Computed values

clean (110)-oriented AlAs surface, reaction Mg (adatom) + Al (top layer) → Mg (top layer) + Al (adatom) (an adatom's exchange into the top layer), surface supercell of 1.36 nm²; r²SCAN+rVV10; lower bound on the imaginary mode frequency at the first-order saddle point 66 cm-1
hydroxylated monoclinic HfO2 (-111) with terminal and bridging OH densities of 2.3 and 2.3 nm⁻² respectively, reaction O-TaCl4* + H2O → O-TaCl3(OH)* + HCl (co-reactant's ligand exchange; following O-H* + TaCl5 → O-TaCl4* + HCl; the grafted Ta is bonded to two O of the surface), simulation cell of area 1.31 nm²; r²SCAN+rVV10 (remark: the reference surface relaxed to a lower form; the saddle covers only part of the step; the surface rearranged as it relaxed; so low a frequency is only rough); saddle-point imaginary-mode frequency (lower bound) 37 cm-1
(101)-oriented alpha-cristobalite SiO2 with a silanol number of 4.9 OH/nm2 (all single silanols), reaction O-Al(OiPr)2* + H2O → O-Al(OH)(OiPr)* + iPrOH (co-reactant's ligand exchange; following O-H* + Al(OiPr)3 → O-Al(OiPr)2* + iPrOH; the grafted Al is bonded to one O and one OH of the surface), simulation cell of area 1.63 nm²; r²SCAN+rVV10; saddle-point imaginary-mode frequency (lower bound) 612 cm-1
fluorine-terminated germanium (110) with one Ge-F bond per top-layer atom, etch step (*Ge)(*GeF)GeF2 + HCl(g) → (*Ge)GeClF2 + *GeHF (HCl breaking the Ge-Ge chain bond; once the site has reacted with 1 F2), in-plane cell area of 1.36 nm²; r²SCAN+rVV10 (remark: so low a frequency is only rough); lower-bound value of the transition structure's imaginary frequency 131 cm-1
amorphous Ta2O5 surface with a coverage of 4.7 OH/nm², etch step *Ta + *OH + HF(g) + H2O(g) → *Ta-F + H2O(g) + H2O(g) (HF turning OH into H2O, with H2O as the proton's relay), at a site with one Ta that starts bonded to O at 1.88, O at 1.89, O at 1.90, O at 1.91 and O at 2.05 Å, 1.27 nm² cell; r²SCAN+rVV10 (remark: one patch of a glass that a learned potential made; the saddle may be that of another motion; the surface is metastable, as it has a lower form; so low a frequency is only rough); lower-bound value of the transition structure's imaginary frequency 51 cm-1
β-Si3N4(0001) with 6.0 NH2 and 6.0 NH per nm², reaction N-SiH2(SiH3)* + NH3 → N-SiH2(NH2)* + SiH4 (co-reactant's ligand exchange; following N-H* + Si3H8 → N-SiH2(SiH3)* + SiH4; the grafted Si is bonded to one NH of the surface), 1.50 nm² cell; r²SCAN+rVV10 (remark: so low a frequency is only rough); saddle-point imaginary-mode frequency (lower bound) 156 cm-1
hydroxylated α-Al2O3(0001) with 15.3 bridging OH per nm², reaction O-H* + TaF5 → O-TaF4* + HF (first ligand exchange), simulation cell of area 1.37 nm²; r²SCAN+rVV10 (remark: so low a frequency is only rough); saddle-point imaginary-mode frequency (lower bound) 143 cm-1